{"compound": "Ta2VSb", "space_group": "Ama2", "method": "r²SCAN", "average Bader charge of Ta [e]": 0.28, "average Bader charge of V [e]": 0.58, "average Bader charge of Sb [e]": -1.13}